## antimony-doped diamond (Fd-3m, 0.781% of C sites substituted, 1.4×10²¹ cm⁻³), periodic array of neutral dopants, at the undoped r2SCAN lattice, no spin-orbit coupling
LAK on r2SCAN geometries results
remark: not checked against measurements
εF − εc for the undoped host with a jellium background at matched electron concentration: 0.264 eV

## Te-doped InGaZnO₄ (R3m, 11.1% of In sites substituted, 1.4×10²¹ cm⁻³), crystal with Ga and Zn in separate layers, periodic array of neutral dopants, at the undoped r2SCAN lattice, site symmetry m, no spin-orbit coupling
LAK on r2SCAN geometries results
remark: not checked against measurements; another form is close in energy, and other methods may prefer it
EF relative to the CB edge (undoped host, rigid bands, equal number of added electrons): 1.309 eV
rigid-band DOS at EF of the host at the same n-type carrier concentration: 2.1e+21 per eV per cm³